## RuAl (No. 221), uniaxial strain ⊥ (111), zero transverse strain
r²SCAN results
remark: run without spin, though a magnetic state lies lower at the highest stress; past the first instability in r2SCAN
length of the most stretched Ru–Al bond at 36% tensile strain: 3.511 Å
length of the most stretched Ru–Al bond at 39% tensile strain: 3.588 Å
length of the most stretched Ru–Al bond at 42% tensile strain: 3.666 Å